Calculated properties

Ru3 Ti1 [P6_3/mmc], on the lattice of MoRu3 by DFT-r2SCAN (remark: without LO-TO splitting) => top zone-centre optical mode 245 cm⁻¹